First-principles data

Calculations on the reaction Ir(MeCp)(chd)* + O* → Ir(chd)* + cyclo[C(CH3)(O)CHCHCHCH]* on Ir(111) (chd: 1,3-cyclohexadiene) with optB88-vdW//rev-vdW-DF2 (remark: this method puts whole depositions too far uphill) yield a surface reaction energy ΔE, each adsorbate in its own cell of -2.43 eV. With rev-vdW-DF2, we obtain for the elementary step cyclo[CH(O)CH2CH2CHCHCH]* → 1,3-CHD* + O* over Ru(0001) (chd: 1,3-cyclohexadiene) (remark: not checked against measurements) a surface reaction energy ΔE, each adsorbate in its own cell of -0.85 eV.